{"compound": "Ni_3/WC(0001)-W (clean surface, W-terminated)", "system": "unreacted with the surface", "method": "r²SCAN+rVV10", "remark": "this method missed its lab check", "energy of the heaped or upright form less the flat-lying form [eV]": 2.39}
{"compound": "a single Sn adatom on hydroxylated α-Al2O3(0001), with 15.3 bridging OH per nm²", "system": "unreacted with the surface", "method": "HSE06+D3(BJ)//r²SCAN+rVV10", "remark": "the same calculation in r2SCAN+rVV10 missed its lab check", "binding energy against the free atom (positive if bound) [eV]": 1.43}